DFT results

## O14 Pt1 Si2 Sr8 (001) surface in C2, top layer SrO, then O
r2SCAN results
energy of the lowest unoccupied surface state below the CBM: 1.13 eV
direction-averaged surface stress (tensile positive): 0.1 N/m

## wurtzite beryllium telluride (10-10) surface in P6_3mc, top layer BeTe, then BeTe
r2SCAN results
energy of the lowest unoccupied surface state below the CBM: 0.21 eV
direction-averaged surface stress (tensile positive): 0.1 N/m

## luzonite-type InGa3P4 (100) surface in P-43m, top layer half a layer of Ga, then 2 P
r2SCAN results
energy of the lowest unoccupied surface state below the CBM: 0.23 eV
direction-averaged surface stress (tensile positive): -0.2 N/m

## BeSiAsP in Cc, (010) surface, ending in BeP over SiAs
r2SCAN results
energy of the lowest unoccupied surface state below the CBM: 0.67 eV
direction-averaged surface stress (tensile positive): 0.7 N/m

## C20H26CoF8N4O10 (110) surface in P-1, top layer H (out of C2OH), then C (out of C2OH), 2 H (out of FH2), HN (out of H2N), CH (out of COH), C, OH (out of OFH), CN, half a layer of H and CF and, on the other side, top layer half a layer of H, then F (out of OFH), O (out of COH), H (out of H2N), F (out of FH2), COH (out of C2OH), O, CoC2, O, C2O (out of C2OH) and FH2
r2SCAN+rVV10 results
energy of the lowest unoccupied surface state below the CBM: 0.42 eV
isotropic part of the mean tensile surface stress: 0.1 N/m

## Cl18 K2 Nb6 Sr1 (01-12) surface in R-3, top layer K, then 2 Cl
r2SCAN results
energy of the lowest unoccupied surface state below the CBM: 0.11 eV
direction-averaged surface stress (tensile positive): 0.0 N/m

## As2 O1 Sr4 (103) surface in I4/mmm, top layer half a layer of Sr, then As
r2SCAN+rVV10 results
energy of the lowest unoccupied surface state below the CBM: 0.71 eV
direction-averaged surface stress (tensile positive): 0.1 N/m

## Bi1 Cl1 Mn1 S2 (001) surface in Pnma, top layer Bi, then SCl
r2SCAN results
energy of the lowest unoccupied surface state below the CBM: 1.03 eV
direction-averaged surface stress (tensile positive): -0.3 N/m

## Ga4NbO8 in C2/m, (010) surface, ending in Ga4NbO8 over Ga4NbO8
r2SCAN results
energy of the lowest unoccupied surface state below the CBM: 0.44 eV
direction-averaged surface stress (tensile positive): 2.2 N/m

## elemental silicon (100) surface, top layer Si, then Si
r2SCAN results
energy of the lowest unoccupied surface state below the CBM: 0.50 eV
direction-averaged surface stress (tensile positive): 0.5 N/m

## KVO3 in Pbcm, (100) surface, ending in K over O
r2SCAN results
energy of the lowest unoccupied surface state below the CBM: 0.30 eV
direction-averaged surface stress (tensile positive): -1.0 N/m

## Ag1 Ca5 O6 (111) surface in C2/m, top layer Ca2O2, then CaAgO2
r2SCAN results
energy of the lowest unoccupied surface state below the CBM: 0.16 eV
direction-averaged surface stress (tensile positive): 2.3 N/m

## mullite-type YMn2O5 (010) surface, top layer 2 O, then Y
r2SCAN+U results
energy of the lowest unoccupied surface state below the CBM: 1.18 eV
direction-averaged surface stress (tensile positive): -2.2 N/m

## B1 H1 O4 Zn2 (10-1) surface in P2_1, top layer OH, then Zn
r2SCAN results
energy of the lowest unoccupied surface state below the CBM: 0.24 eV
direction-averaged surface stress (tensile positive): 2.4 N/m

## As2 Cs4 Mn1 S8 (010) surface in P-1, top layer Cs, then S
r2SCAN+rVV10 results
energy of the lowest unoccupied surface state below the CBM: 1.35 eV
direction-averaged surface stress (tensile positive): 0.1 N/m

## NaMnGe2O6 in C2/c, (110) surface, ending in O over MnO
r2SCAN+U results
energy of the lowest unoccupied surface state below the CBM: 0.29 eV
direction-averaged surface stress (tensile positive): 1.1 N/m

## Fe2B2O5 in P-1, (01-1) surface, ending in O over Fe
r2SCAN+U results
energy of the lowest unoccupied surface state below the CBM: 0.42 eV
direction-averaged surface stress (tensile positive): 2.3 N/m

## luzonite Ga3AlAs4 (100) surface, top layer half a layer of Ga, then 2 As
r2SCAN results
energy of the lowest unoccupied surface state below the CBM: 0.22 eV
direction-averaged surface stress (tensile positive): 0.0 N/m

## Ga2SbP in I-42d, (101) surface, ending in half a plane of Ga over Sb
r2SCAN results
energy of the lowest unoccupied surface state below the CBM: 0.59 eV
direction-averaged surface stress (tensile positive): 1.3 N/m

## Li4 O5 U1 (001) surface in I4/m, top layer Li4 O5 U1, then Li4 O5 U1
r2SCAN results
energy of the lowest unoccupied surface state below the CBM: 0.13 eV
direction-averaged surface stress (tensile positive): 1.0 N/m

## Ba1 O4 Tl1 V1 (101) surface in Pnma, top layer 2 O, then Tl
r2SCAN results
energy of the lowest unoccupied surface state below the CBM: 0.11 eV
direction-averaged surface stress (tensile positive): 0.5 N/m

## Ca4 P2 Te1 (110) surface in I-42d, top layer half a layer of Ca, then P, Ca, Te, Ca, P, 2 Ca and P
r2SCAN+rVV10 results
energy of the lowest unoccupied surface state below the CBM: 0.40 eV
direction-averaged surface stress (tensile positive): 0.4 N/m

## Ca2 P2 Sr1 (0001) surface in P-3m1, top layer Ca, then P
r2SCAN+rVV10 results
energy of the lowest unoccupied surface state below the CBM: 0.31 eV
direction-averaged surface stress (tensile positive): 1.4 N/m

## double perovskite barium magnesium tungstate (111) surface in Fm-3m, top layer half a layer of Mg, then BaO3
r2SCAN results
energy of the lowest unoccupied surface state below the CBM: 0.16 eV
direction-averaged surface stress (tensile positive): -0.9 N/m